Calculated properties

crystal  space group  theory  result
tetragonal La2Pd4Ge3Bi  P-4m2  r²SCAN  formation energy -0.8 eV per atom
tetragonal MoSnInO6  P42nm  r2SCAN+U shifted to the HSE06 gap  refractive index at 589 nm (across c) 2.38; refractive index at 589 nm (along c) 2.47